Relaxed structures from a DFT study of these cases:
- (1-ethyl-1,4-cyclohexadiene)(ethylbenzene)ruthenium adsorbed on amorphous InGaZnO4 with 6.9 OH per nm²
- the reaction O-H* + Ru(PhEt)(Et-chd) → O-Ru(PhEt)(Et-chd·H)* (Ru(PhEt)(Et-chd) = (1-ethyl-1,4-cyclohexadiene)(ethylbenzene)ruthenium) on amorphous InGaZnO4 with 6.9 OH per nm²
- the reaction O-H* + Ru(PhEt)(Et-chd) → O-Ru(Et-chd)(PhEt·H)* (Ru(PhEt)(Et-chd) = (1-ethyl-1,4-cyclohexadiene)(ethylbenzene)ruthenium) on amorphous InGaZnO4 with 6.9 OH per nm²
- the reaction Ru(PhEt)(Et-chd) → Ru(PhEt)* + Et-chd (Ru(PhEt)(Et-chd) = (1-ethyl-1,4-cyclohexadiene)(ethylbenzene)ruthenium) on amorphous InGaZnO4 with 6.9 OH per nm²

They can include metastable forms and reference structures, such as a clean host or a free molecule. Learned potentials proposed many of the starting structures, and made any amorphous part.

A slab (C8Ga12H24In12O55RuZn12), relaxed in r2SCAN+rVV10 with the first 49 atoms held:
124
Lattice="10.829 0 0 0.3179 10.7511 0 0 0 35" pbc="T T F"
H 6.159 1.301 6.038
H 9.985 6.903 6
O 6.706 1.677 6.732
H 1.832 8.44 6.737
O 10.09 6.826 6.95
O 8.868 9.608 7.05
H 6.772 5.285 7.134
O 2.513 8.651 7.381
H 3.297 10.146 7.561
Zn 3.717 7.121 7.902
Zn 6.086 3.032 8.03
O 6.423 4.947 7.963
O 2.601 5.678 8.016
In 7.698 0.346 8.124
Zn 0.766 6.134 8.088
Ga 9.493 8.29 8.071
O 3.888 10.652 8.162
O 5.386 7.717 8.442
O 4.489 2.702 9.114
O 0.259 7.92 9.051
O 1.716 3.176 9.243
Zn 1.709 9.127 9.236
Ga 4.83 9.322 9.173
O 7.258 2.042 9.269
In 2.622 1.39 9.402
H 9.552 5.044 9.396
O 10.501 5.272 9.447
O 8.415 7.617 9.45
O 6.345 10.305 9.376
In 3.377 4.463 9.578
In 6.727 6.307 9.645
O 9.246 10.39 9.787
O 0.994 0.127 9.881
O 3.435 8.628 10.243
In 5.629 1.426 10.6
O 8.09 4.944 10.619
O 4.987 5.459 10.582
Ga 10.218 0.599 10.681
O 9.913 2.411 10.734
Zn 8.079 2.971 10.749
In 10.23 7.105 10.838
In 7.68 9.351 10.783
In 0.573 3.853 10.89
O 3.678 0.929 11.12
O 2.184 5.177 11.183
Zn 4.381 7.154 11.381
O 6.286 7.765 11.385
O 6.467 2.804 11.964
Zn 2.419 8.978 11.968
O 0.565 8.499 11.886
O 6.562 0.066 11.976
O 1.559 2.368 12.111
Zn 5.635 4.536 12.246
O 10.385 5.543 12.216
Ga 8.668 4.97 12.45
O 9.967 0.329 12.522
O 8.761 8.308 12.459
Ga 2.933 1.221 12.889
O 3.293 7.313 12.904
Ga 7.108 7.531 13.067
Ga 10.276 9.325 13.089
O 8.919 3.276 13.171
O 7.156 5.699 13.239
In 2.31 5.412 13.279
O 3.091 10.111 13.312
In 10.763 2.169 13.41
In 6.494 1.257 13.605
O 4.22 4.535 13.562
O 4.445 1.724 13.961
Zn 4.109 8.603 14.136
O 6.008 8.412 14.222
O 1.61 1.299 14.427
O 0.976 4.061 14.516
O 10.818 9.56 14.839
Ga 4.797 3.374 14.865
O 1.367 6.56 14.889
O 6.667 2.861 15.027
Ga 8.446 3.33 14.984
O 7.801 10.74 14.98
H 6.083 5.475 15.139
Zn 1.901 10.263 15.158
H 1.87 7.268 15.334
O 9.784 2.096 15.444
O 9.134 4.961 15.431
Ga 7.002 9.198 15.574
Zn 9.256 0.283 15.683
Ga 0.182 5.337 15.733
O 8.32 7.93 15.656
O 2.979 8.717 15.765
O 5.543 5.172 15.888
In 1.485 2.529 16.057
O 3.562 3.199 16.304
Zn 10.211 8.383 16.271
H 3.536 8.953 16.519
Ga 8.403 6.285 16.595
H 3.564 4.043 16.771
O 1.444 0.65 17.014
O 10.26 6.623 16.986
O 5.866 9.522 16.977
H 5.721 10.472 17.039
O 0.847 4.194 17.2
H 3.158 6.785 17.282
O 9.981 10.059 17.357
H 0.642 0.393 17.492
Ru 6.286 5.617 17.671
H 0.211 4.141 17.919
H 9.284 10.023 18.017
H 2.395 5.576 18.297
C 3.031 6.463 18.324
H 5.238 8.09 18.508
H 1.348 7.759 18.658
C 4.38 6.1 18.863
C 5.423 7.093 18.897
H 4.006 3.985 19.056
C 2.333 7.582 19.095
H 2.895 8.517 19.052
C 4.731 4.783 19.168
C 6.098 4.459 19.444
C 6.712 6.811 19.429
H 6.391 3.419 19.53
H 7.451 7.599 19.482
C 7.065 5.475 19.696
H 8.078 5.213 19.968
H 2.199 7.314 20.146

A slab (C16Ga12H36In12O55RuZn12), relaxed in r2SCAN+rVV10 with the first 49 atoms held:
144
Lattice="10.829 0 0 0.3179 10.7511 0 0 0 35" pbc="T T F"
H 6.159 1.301 6.038
H 9.985 6.903 6
O 6.706 1.677 6.732
H 1.832 8.44 6.737
O 10.09 6.826 6.95
O 8.868 9.608 7.05
H 6.772 5.285 7.134
O 2.513 8.651 7.381
H 3.297 10.146 7.561
Zn 3.717 7.121 7.902
Zn 6.086 3.032 8.03
O 6.423 4.947 7.963
O 2.601 5.678 8.016
In 7.698 0.346 8.124
Zn 0.766 6.134 8.088
Ga 9.493 8.29 8.071
O 3.888 10.652 8.162
O 5.386 7.717 8.442
O 4.489 2.702 9.114
O 0.259 7.92 9.051
O 1.716 3.176 9.243
Zn 1.709 9.127 9.236
Ga 4.83 9.322 9.173
O 7.258 2.042 9.269
In 2.622 1.39 9.402
H 9.552 5.044 9.396
O 10.501 5.272 9.447
O 8.415 7.617 9.45
O 6.345 10.305 9.376
In 3.377 4.463 9.578
In 6.727 6.307 9.645
O 9.246 10.39 9.787
O 0.994 0.127 9.881
O 3.435 8.628 10.243
In 5.629 1.426 10.6
O 8.09 4.944 10.619
O 4.987 5.459 10.582
Ga 10.218 0.599 10.681
O 9.913 2.411 10.734
Zn 8.079 2.971 10.749
In 10.23 7.105 10.838
In 7.68 9.351 10.783
In 0.573 3.853 10.89
O 3.678 0.929 11.12
O 2.184 5.177 11.183
Zn 4.381 7.154 11.381
O 6.286 7.765 11.385
O 6.467 2.804 11.964
Zn 2.419 8.978 11.968
O 0.563 8.523 11.859
O 6.578 0.071 11.98
O 1.521 2.356 12.131
O 10.4 5.546 12.209
Zn 5.658 4.561 12.304
Ga 8.676 4.994 12.422
O 8.763 8.321 12.441
O 9.947 0.363 12.522
Ga 2.887 1.197 12.863
O 3.308 7.319 12.905
Ga 7.118 7.533 13.084
Ga 10.273 9.352 13.055
O 8.928 3.35 13.227
O 7.177 5.708 13.214
In 2.307 5.419 13.264
O 3.054 10.105 13.329
In 10.751 2.189 13.498
In 6.506 1.254 13.606
O 4.236 4.566 13.645
O 4.431 1.64 13.895
Zn 4.114 8.605 14.146
O 6.016 8.438 14.236
O 1.631 1.339 14.467
O 0.996 4.043 14.53
O 1.256 6.581 14.732
Ga 4.673 3.235 14.823
O 10.816 9.653 14.788
O 6.566 2.941 15.008
Ga 8.351 3.39 15.001
O 7.37 0.017 15.102
H 1.818 7.232 15.199
Zn 1.897 10.29 15.159
O 9.63 2.09 15.442
O 8.441 7.865 15.459
Ga 7.082 9.106 15.591
Zn 9.196 0.276 15.729
O 9.05 4.914 15.727
Ga 0.203 5.271 15.741
O 2.902 8.671 15.715
H 4.629 5.559 15.911
In 1.688 2.55 16.128
Zn 10.416 8.385 16.151
O 3.646 3.219 16.335
H 3.328 8.697 16.578
H 2.482 5.399 16.667
Ga 8.649 6.466 16.676
H 6.306 1.355 16.804
O 10.511 6.671 16.909
H 4.009 0.44 17.033
O 1.439 0.608 17.008
C 4.574 5.836 16.967
H 4.952 6.865 17.032
O 0.492 3.925 17.201
O 6.207 8.962 17.19
H 10.448 3.51 17.254
O 9.961 9.965 17.319
H 0.621 0.394 17.477
H 6.428 4.786 17.513
C 3.121 5.748 17.476
H 8.072 2.699 17.637
H 6.214 9.776 17.702
C 5.786 1.449 17.751
H 2.72 6.725 17.774
C 4.471 0.911 17.893
C 5.415 4.96 17.866
H 7.103 7.412 18.046
H 9.283 9.753 17.966
O 7.747 6.698 18.195
Ru 4.42 3.134 18.306
C 7.779 2.724 18.692
C 3.015 4.816 18.657
C 6.392 2.166 18.812
H 2.012 4.505 18.931
H 7.777 3.775 18.999
C 3.738 1.028 19.08
H 2.746 0.606 19.154
H 8.868 0.907 19.197
C 5.296 5.512 19.279
H 5.264 6.614 19.324
H 9.791 2.392 19.424
C 8.799 1.945 19.524
C 3.995 4.847 19.662
H 6.112 5.192 19.93
C 5.624 2.363 19.983
C 4.294 1.848 20.086
H 8.531 1.954 20.582
H 6.03 2.961 20.79
H 3.724 2.058 20.981
C 3.615 4.687 21.106
H 2.727 4.055 21.193
H 2.503 6.552 21.157
H 4.419 4.22 21.685
C 3.314 6.066 21.703
H 4.19 6.714 21.653
H 3.018 5.978 22.749

A slab (C16Ga12H36In12O55RuZn12), relaxed in r2SCAN+rVV10 with the first 49 atoms held:
144
Lattice="10.829 0 0 0.3179 10.7511 0 0 0 35" pbc="T T F"
H 6.159 1.301 6.038
H 9.985 6.903 6
O 6.706 1.677 6.732
H 1.832 8.44 6.737
O 10.09 6.826 6.95
O 8.868 9.608 7.05
H 6.772 5.285 7.134
O 2.513 8.651 7.381
H 3.297 10.146 7.561
Zn 3.717 7.121 7.902
Zn 6.086 3.032 8.03
O 6.423 4.947 7.963
O 2.601 5.678 8.016
In 7.698 0.346 8.124
Zn 0.766 6.134 8.088
Ga 9.493 8.29 8.071
O 3.888 10.652 8.162
O 5.386 7.717 8.442
O 4.489 2.702 9.114
O 0.259 7.92 9.051
O 1.716 3.176 9.243
Zn 1.709 9.127 9.236
Ga 4.83 9.322 9.173
O 7.258 2.042 9.269
In 2.622 1.39 9.402
H 9.552 5.044 9.396
O 10.501 5.272 9.447
O 8.415 7.617 9.45
O 6.345 10.305 9.376
In 3.377 4.463 9.578
In 6.727 6.307 9.645
O 9.246 10.39 9.787
O 0.994 0.127 9.881
O 3.435 8.628 10.243
In 5.629 1.426 10.6
O 8.09 4.944 10.619
O 4.987 5.459 10.582
Ga 10.218 0.599 10.681
O 9.913 2.411 10.734
Zn 8.079 2.971 10.749
In 10.23 7.105 10.838
In 7.68 9.351 10.783
In 0.573 3.853 10.89
O 3.678 0.929 11.12
O 2.184 5.177 11.183
Zn 4.381 7.154 11.381
O 6.286 7.765 11.385
O 6.467 2.804 11.964
Zn 2.419 8.978 11.968
O 0.567 8.509 11.872
O 6.591 0.076 11.967
O 1.542 2.347 12.112
O 10.399 5.544 12.21
Zn 5.669 4.577 12.294
Ga 8.68 4.977 12.433
O 8.77 8.328 12.434
O 9.967 0.361 12.526
Ga 2.896 1.194 12.863
O 3.285 7.31 12.901
Ga 7.127 7.545 13.09
Ga 10.28 9.353 13.059
O 8.914 3.304 13.199
O 7.187 5.715 13.221
In 2.276 5.422 13.286
O 3.025 10.112 13.334
In 10.779 2.203 13.471
In 6.555 1.256 13.589
O 4.251 4.601 13.666
O 4.465 1.631 13.857
Zn 4.081 8.606 14.14
O 5.981 8.483 14.178
O 1.665 1.369 14.485
O 0.931 4.065 14.489
Ga 4.742 3.219 14.74
O 10.821 9.631 14.804
O 1.345 6.564 14.888
O 6.607 2.923 15.008
Ga 8.405 3.34 15
O 7.413 0.022 15.067
Zn 1.904 10.316 15.184
H 1.885 7.264 15.308
O 9.725 2.084 15.436
O 8.349 7.882 15.369
Ga 7.02 9.159 15.545
O 9.124 4.875 15.636
Zn 9.221 0.291 15.712
O 2.926 8.7 15.749
Ga 0.25 5.296 15.845
In 1.547 2.589 16.135
Zn 10.266 8.397 16.142
O 3.709 3.077 16.287
Ga 8.464 6.38 16.461
H 3.407 8.784 16.58
H 3.747 3.866 16.838
O 10.267 6.704 16.935
O 1.404 0.647 17.026
H 3.393 5.677 17.013
O 6.142 9.041 17.14
O 1.07 4.28 17.192
O 9.924 9.998 17.332
H 0.576 0.406 17.467
H 5.971 9.903 17.528
O 7.117 6.176 17.627
H 1.44 6.999 17.634
H 6.655 7.023 17.709
H 10.011 2.623 17.911
H 9.215 9.901 17.974
C 3.403 5.957 18.068
H 4.284 6.6 18.218
C 2.099 6.638 18.411
H 8.958 4.759 18.567
H 3.908 3.852 18.8
C 9.994 2.816 18.987
C 3.373 4.774 19.014
H 1.118 1.754 19.245
C 9.656 4.258 19.227
H 1.659 9.652 19.206
Ru 1.25 4.666 19.305
H 10.757 7.844 19.328
H 9.229 2.139 19.406
C 0.532 2.607 19.581
C 1.814 6.95 19.718
C 0.716 7.901 20.084
C 1.254 9.334 20.17
C 10.046 4.914 20.367
C 3.07 5.095 20.357
H 0.458 10.029 20.446
H 9.664 5.908 20.566
C 2.861 6.543 20.731
H 3.778 7.15 20.663
C 0.865 3.145 20.841
H 2.049 9.415 20.916
H 0.281 7.621 21.05
H 3.337 4.394 21.134
H 2.814 2.332 21.156
C 0.246 4.383 21.208
C 1.878 2.444 21.713
H 2.476 6.635 21.75
H 1.508 1.422 21.852
H 0.502 4.88 22.134
H 2.517 4.079 23.018
C 2.128 3.062 23.081
H 2.853 2.466 23.637
H 1.208 3.098 23.668

A slab (Ga12H14In12O55Zn12), relaxed in r2SCAN+rVV10 with the first 49 atoms held:
105
Lattice="10.829 0 0 0.3179 10.7511 0 0 0 35" pbc="T T F"
H 6.159 1.301 6.038
H 9.985 6.903 6
O 6.706 1.677 6.732
H 1.832 8.44 6.737
O 10.09 6.826 6.95
O 8.868 9.608 7.05
H 6.772 5.285 7.134
O 2.513 8.651 7.381
H 3.297 10.146 7.561
Zn 3.717 7.121 7.902
Zn 6.086 3.032 8.03
O 6.423 4.947 7.963
O 2.601 5.678 8.016
In 7.698 0.346 8.124
Zn 0.766 6.134 8.088
Ga 9.493 8.29 8.071
O 3.888 10.652 8.162
O 5.386 7.717 8.442
O 4.489 2.702 9.114
O 0.259 7.92 9.051
O 1.716 3.176 9.243
Zn 1.709 9.127 9.236
Ga 4.83 9.322 9.173
O 7.258 2.042 9.269
In 2.622 1.39 9.402
H 9.552 5.044 9.396
O 10.501 5.272 9.447
O 8.415 7.617 9.45
O 6.345 10.305 9.376
In 3.377 4.463 9.578
In 6.727 6.307 9.645
O 9.246 10.39 9.787
O 0.994 0.127 9.881
O 3.435 8.628 10.243
In 5.629 1.426 10.6
O 8.09 4.944 10.619
O 4.987 5.459 10.582
Ga 10.218 0.599 10.681
O 9.913 2.411 10.734
Zn 8.079 2.971 10.749
In 10.23 7.105 10.838
In 7.68 9.351 10.783
In 0.573 3.853 10.89
O 3.678 0.929 11.12
O 2.184 5.177 11.183
Zn 4.381 7.154 11.381
O 6.286 7.765 11.385
O 6.467 2.804 11.964
Zn 2.419 8.978 11.968
O 0.566 8.504 11.88
O 6.588 0.079 11.969
O 1.539 2.359 12.115
O 10.4 5.537 12.212
Zn 5.675 4.577 12.291
Ga 8.678 4.977 12.435
O 8.771 8.32 12.436
O 9.964 0.344 12.522
Ga 2.893 1.192 12.863
O 3.296 7.317 12.902
Ga 7.123 7.546 13.086
Ga 10.279 9.337 13.08
O 8.906 3.296 13.193
O 7.184 5.717 13.214
In 2.3 5.43 13.278
O 3.044 10.109 13.326
In 10.753 2.178 13.441
In 6.533 1.26 13.595
O 4.257 4.606 13.656
O 4.445 1.65 13.883
Zn 4.097 8.612 14.147
O 5.999 8.492 14.177
O 1.633 1.341 14.453
O 0.957 4.068 14.526
Ga 4.729 3.243 14.761
O 1.323 6.591 14.833
O 10.811 9.62 14.824
O 6.596 2.939 15.01
Ga 8.397 3.348 14.997
O 7.429 0.038 15.053
Zn 1.893 10.297 15.183
H 1.857 7.281 15.283
O 9.739 2.108 15.438
O 8.363 7.916 15.435
O 9.11 4.925 15.546
Ga 7.021 9.181 15.557
Zn 9.227 0.306 15.725
Ga 0.196 5.357 15.747
O 2.914 8.69 15.732
In 1.494 2.566 16.09
Zn 10.267 8.415 16.226
O 3.616 3.18 16.272
Ga 8.457 6.383 16.486
H 3.388 8.758 16.568
H 3.702 3.937 16.863
O 10.28 6.677 16.941
O 1.413 0.678 17.009
O 6.058 9.097 17.094
O 0.959 4.286 17.186
O 9.951 10.036 17.344
H 0.639 0.429 17.533
O 7.051 6.078 17.539
H 5.91 9.959 17.491
H 6.574 6.905 17.687
H 0.477 4.328 18.016
H 9.291 9.962 18.038

A slab (C16Ga12H36In12O55RuZn12), relaxed in r2SCAN+rVV10 with the first 49 atoms held:
144
Lattice="10.829 0 0 0.3179 10.7511 0 0 0 35" pbc="T T F"
H 6.159 1.301 6.038
H 9.985 6.903 6
O 6.706 1.677 6.732
H 1.831 8.44 6.737
O 10.09 6.826 6.95
O 8.868 9.608 7.05
H 6.772 5.285 7.134
O 2.513 8.651 7.381
H 3.297 10.146 7.561
Zn 3.717 7.121 7.902
Zn 6.086 3.032 8.03
O 6.423 4.947 7.963
O 2.601 5.678 8.016
In 7.698 0.346 8.124
Zn 0.766 6.134 8.088
Ga 9.493 8.29 8.071
O 3.888 10.652 8.162
O 5.386 7.717 8.442
O 4.489 2.702 9.114
O 0.259 7.92 9.051
O 1.716 3.176 9.243
Zn 1.709 9.127 9.236
Ga 4.83 9.322 9.173
O 7.258 2.042 9.269
In 2.622 1.39 9.402
H 9.552 5.044 9.396
O 10.501 5.272 9.447
O 6.345 10.305 9.376
O 8.415 7.617 9.45
In 3.377 4.463 9.578
In 6.727 6.307 9.645
O 9.246 10.389 9.787
O 0.994 0.127 9.881
O 3.435 8.629 10.243
In 5.629 1.426 10.6
O 8.09 4.944 10.619
O 4.987 5.459 10.582
Ga 10.218 0.599 10.681
O 9.913 2.411 10.734
Zn 8.079 2.971 10.749
In 10.23 7.105 10.838
In 7.68 9.351 10.783
In 0.573 3.853 10.89
O 3.678 0.929 11.12
O 2.184 5.177 11.183
Zn 4.381 7.154 11.381
O 6.287 7.765 11.385
O 6.467 2.804 11.964
Zn 2.419 8.977 11.968
O 0.553 8.509 11.916
O 6.569 0.071 11.98
O 1.558 2.374 12.219
O 10.41 5.536 12.213
Zn 5.668 4.577 12.293
Ga 8.684 4.984 12.428
O 9.995 0.351 12.542
O 8.746 8.319 12.492
Ga 2.929 1.224 12.853
O 3.303 7.34 12.907
Ga 7.091 7.53 13.063
Ga 10.245 9.343 13.106
O 8.903 3.313 13.204
O 7.183 5.709 13.221
In 2.296 5.437 13.275
O 3.032 10.149 13.3
In 10.757 2.191 13.51
In 6.557 1.297 13.586
O 4.253 4.62 13.669
O 4.444 1.666 13.898
Zn 4.133 8.619 14.13
O 6.026 8.437 14.229
O 0.967 4.097 14.549
O 1.567 1.298 14.668
Ga 4.728 3.261 14.782
O 1.304 6.661 14.786
O 10.751 9.612 14.881
Zn 1.842 10.172 14.942
O 7.447 0.048 15.015
O 6.595 2.971 15.025
Ga 8.386 3.437 15.005
H 1.853 7.303 15.276
O 9.716 2.183 15.45
O 9.125 5.026 15.53
Ga 6.935 9.269 15.608
Zn 9.21 0.39 15.736
Ga 0.215 5.438 15.737
O 2.97 8.772 15.719
O 8.257 8.048 15.927
In 1.468 2.662 16.183
O 3.639 3.169 16.311
Zn 10.209 8.531 16.419
H 3.544 9.027 16.457
Ga 8.501 6.373 16.66
H 3.741 3.918 16.911
O 5.683 9.576 16.904
O 10.33 6.73 16.991
H 5.683 10.507 17.148
O 1.085 4.482 17.179
O 9.763 10.21 17.448
H 9.713 3.164 17.606
O 1.073 1.232 17.672
O 7.233 5.729 17.749
H 1.809 0.625 17.847
H 7.564 1.958 17.898
H 8.926 10.054 17.902
H 0.599 4.543 18.009
H 6.665 6.432 18.077
H 2.289 7.938 18.051
H 4.34 1.37 18.45
C 9.465 2.733 18.569
H 3.957 9.693 18.602
C 2.03 8.731 18.743
C 8.039 2.29 18.829
C 2.972 9.737 19.055
Ru 10.354 0.928 19.15
H 10.941 7.901 19.162
H 7.388 3.07 19.257
C 0.799 8.715 19.366
H 5.168 0.242 19.539
C 4.583 1.164 19.497
H 0.397 3.508 19.645
H 7.661 0.246 19.749
C 10.302 2.935 19.713
C 8.313 1.122 19.757
H 5.223 1.974 19.848
C 2.672 10.73 19.972
C 3.323 1.069 20.345
H 2.782 2.021 20.302
C 0.454 9.712 20.298
C 1.064 0.007 20.575
C 9.101 1.36 20.904
H 10.444 9.536 20.953
C 9.657 2.762 21.065
H 8.898 3.524 21.314
H 3.599 0.94 21.399
H 0.941 0.619 21.463
H 10.407 2.778 21.861
H 8.828 10.298 21.88
C 8.919 0.527 22.143
H 9.876 0.353 22.649
H 6.99 1.389 22.644
C 7.958 1.213 23.118
H 8.348 2.178 23.446
H 7.797 0.598 24.005
